First-principles data

HSE06 predicts that the (F<sub>C</sub> + V<sub>C</sub>) complex in 4H-SiC (4H polytype, charge +2, spin 1/2, on the quasi-cubic site of C and the quasi-cubic site of C, about C1 symmetry, nucleus: C with 4 Si at 1.86 to 1.90 Å, 4.85 Å from the atom with the most spin) has an isotropic ¹³C hyperfine coupling a of 26.2 MHz, an axial ¹³C hyperfine coupling b (A∥ = a + 2b) of 4.84 MHz, a net spin on the atom (in its Voronoi cell) of 0.050 electrons, a net s spin on the atom (in its PAW sphere) of 0.004 electrons and a net p spin on the atom (in its PAW sphere) of 0.025 electrons.
r2SCAN on HSE06 geometries gives the point defect Cl<sub>C</sub> in C (space group Fd-3m) (charge -1, spin 1, about C2v symmetry, nucleus: C with 4 C at 1.53 to 1.56 Å, 2.56 Å from the atom with the most spin, mean of 4 alike) (remark: in a test radical the isotropic part was over 25% off the all-electron value) an isotropic ¹³C hyperfine coupling a of 9.28 MHz and an axial ¹³C hyperfine coupling b (A∥ = a + 2b) of 0.70 MHz.